DFT results

Q: What does linear response in LDA give for C40 VSi2 (P6422)?
A: The maximum Stoner factor is 0.70.